[PBE+D3] Mg2AsCl(11-20) surface (#160), 10.9 Å thick: electron affinity = 3.80 eV
[DFT-PBE] CrBr2Cl, two-dimensional (2D) nanosheet: electron affinity = 4.54 eV
[DFT-r2SCAN] kawazulite (Bi2Te2Se), two-dimensional (2D) nanosheet, number of layers: 2: electron affinity = 4.55 eV
[PBE+D3(BJ)] β-Si3N4 (P63/m), (0001) surface, 5.8 Å film: electron affinity = 3.62 eV; vs expt.: Si3N4 (amorphous): electron affinity 2.1 eV
[DFT-PBEsol] tetragonal barium peroxide(110) surface, 16.0 Å thick: electron affinity = 1.11 eV
[PBE+D3] lead tetrafluoride (PbF4) (#139), two-dimensional (2D) nanosheet, 1 ML: electron affinity = 7.66 eV
[HSEsol] Sb2S2BrI, Se substituting for I in a sheet, 25% Se (remark: doubtful): electron affinity = 5.63 eV
[DFT-r2SCAN] tiemannite (mercuric selenide), (110) surface, 19.9 Å thick: electron affinity = 5.35 eV
[DFT-r2SCAN] 3C-silicon carbide(110) surface, 7.7 Å layer with hydrogen surface passivation: electron affinity = 2.89 eV
[DFT-PBE] tantala (Ta2O5) (#65), (010) surface, 19.7 Å thick: electron affinity = 4.64 eV; vs expt.: Ta2O5 (phase not stated): electron affinity 3.3 eV
[DFT-PBE] GaTaC2 (R3m), (11-20) surface, 8.6 Å film: electron affinity = 3.68 eV
[PBE+D4] hexagonal cadmium selenide(10-10) surface, 7.5 Å thick: electron affinity = 4.27 eV; vs expt.: CdSe (wurtzite, P63mc): electron affinity 4.95 eV (300 K)